Computed values

| compound | system | theory | remark | resonant frequency of phonon–defect scattering [THz] |
|---|---|---|---|---|
| 4H-SiC | zinc substitutional on carbon, hexagonal C position in the 4H lattice, charge q = +1, 3 unpaired e⁻ | PBEsol (partly with r2SCAN force constants) + T-matrix | not checked against measurements; the defect's scattering is probably a little low; a weak resonance can come from the cell's size; leaves out scattering by the defect's spin or reorientation; from a small supercell, whose images affect the defect strongly | 3.8 |